[RPBE] manganese solute at the Σ5 (310)[001] coincidence-site-lattice symmetric tilt boundary in bcc molybdenum, one segregated atom for every 0.78 nm² of boundary (remark: only its sign in r2SCAN was checked against measurements): Rice-Wang change in the work of separation per solute atom (negative if embrittling) (solute at its most stable site on either fracture surface) = -0.68 eV
[DFT-r2SCAN] Co solute at a Σ27 [11̄0](115) symmetric tilt GB in FCC Cu, one segregated atom for every 1.00 nm² of boundary (remark: only its sign was checked against measurements): Rice-Wang change in the work of separation per solute atom (negative if embrittling) (solute at its most stable site on either fracture surface) = 0.02 eV, change in the work of separation per area (solute at its most stable site on either fracture surface) = 0.00 J/m²